At the r²SCAN level, Chevrel-phase NdMo6Se8 shows a mean Bader charge (Nd) of 1.92 e, a mean Bader charge (Mo) of 0.82 e and a mean Bader charge (Se) of -0.86 e.